First-principles data

Within HSE, a (100)-oriented surface of RbLi2F3 (I4/mmm) (7.7 Å thick film) is found to have a surface energy of 0.38 J/m^2.

Within GGA-PBEsol, a (110)-oriented surface of Ti2MoAu (P4/mmm) (11.3 Å thick film) is found to have a work function φ of 4.41 eV.